We ran PBEsol ΔSCF on r2SCAN+rVV10 geometries on a Hf atom (in Cl3H2Hf2O3; bonded to 2 O and 3 Cl) of the adsorbed product of the step Hf-O-H* + HfCl4 → Hf-O-HfCl3* + HCl (earlier: HfCl4 binds at O-H and loses Cl as HCl, then H2O replaces the grafted group's Cl with OH, releasing HCl (three times)) on α-cristobalite SiO2(101) surface with 4.9 single silanol groups per nm² (surface coverage 0.61 nm⁻²) (remark: not checked against measurements; the product may have lower forms; less sure for a transition metal in a compound) and found that its core-level Hf 4f7/2 binding-energy shift (relative to Hf bonded to 4 Cl in gaseous HfCl4) is -1.29 eV.
We ran B3LYP-D4/C-PCM on the third intermediate in the aqueous cleavage of the Si-O bond of Si(OH)3-OGe(OH)3 (a cluster model of SiGe's oxide) by water (3 further explicit waters, in pure water, associative path; at this point: adduct) and found that its Si-O distance (bond to the leaving group) is 1.928 Å.